Calculated properties

BaScOsO6 (space group P312, trigonal) by r2SCAN -> magnetisation 0.084 T, spin polarisation at Fermi level 100 %
Pd2Au (space group Immm, orthorhombic) by r2SCAN -> magnetisation 0.11 T, spin polarisation at Fermi level -55 %
MnFe5Rh6 (space group Cmmm, orthorhombic) by r2SCAN -> magnetisation 1.95 T, spin polarisation at Fermi level -67 %
Nb3Fe8Ga (space group R3m, rhombohedral) by r2SCAN -> magnetisation 1.16 T, spin polarisation at Fermi level 26 %
Fe2Ni8Cu (space group C2/m) by r2SCAN -> magnetisation 1.11 T, spin polarisation at Fermi level -66 %
RbMnVCl6 (space group C2) by r2SCAN+U+rVV10 -> magnetisation 0.32 T
Ti3CoPt2 (space group P4/mmm, tetragonal) by r2SCAN -> magnetisation 0.27 T, spin polarisation at Fermi level 35 %
ScNi2Pt (space group P4/mmm, tetragonal) by r2SCAN -> magnetisation 0.14 T, spin polarisation at Fermi level -74 %
CeRhPbH2 (space group P63/mmc) by r2SCAN -> magnetisation 0.17 T, spin polarisation at Fermi level -2 %
Ra4Nb3VO12 (space group Im-3m, cubic) by r2SCAN+U -> magnetisation 0.082 T, spin polarisation at Fermi level -100 %
CaLaCo4 (space group R3m) by r2SCAN -> magnetisation 0.58 T, spin polarisation at Fermi level -37 %
InPuCl4 (space group C2/c, monoclinic) by r2SCAN+rVV10 -> magnetisation 0.32 T
V4CrMn3 (space group P4/mmm, tetragonal) by r2SCAN -> magnetisation 0.12 T, spin polarisation at Fermi level -32 %
FrNiFeF6 (space group Imma, orthorhombic) by r2SCAN+U -> magnetisation 0.25 T
Ca2Cu(PO4)2 (space group P-1) by r2SCAN+U -> magnetisation 0.069 T
Cs2Sr2PuO6 (space group C2/m, monoclinic) by r2SCAN+U -> magnetisation 0.099 T
Na2IrH2F8 (space group C2/m, monoclinic) by r2SCAN -> magnetisation 0.079 T
La5Mg4In (space group P4/mmm, tetragonal) by r2SCAN -> magnetisation 0.00 T, spin polarisation at Fermi level 3 %
Fr2KEuBr6 (space group Fm-3m, cubic) by r2SCAN+rVV10 -> magnetisation 0.17 T
Ba8In2Bi (space group C2/m, monoclinic) by r2SCAN -> magnetisation 0.064 T, spin polarisation at Fermi level 79 %
Hf5MnRu4 (space group P4/mmm) by r2SCAN -> magnetisation 0.008 T, spin polarisation at Fermi level -32 %
CsHgAmSe3 (space group Cmcm, orthorhombic) by r2SCAN+rVV10 -> magnetisation 0.37 T, spin polarisation at Fermi level 100 %
Mn2Se2S (space group R-3m, rhombohedral) by r2SCAN+rVV10 -> magnetisation 0.95 T, spin polarisation at Fermi level 100 %
YZrZn4 (space group F-43m) by r2SCAN -> magnetisation 0.21 T, spin polarisation at Fermi level 47 %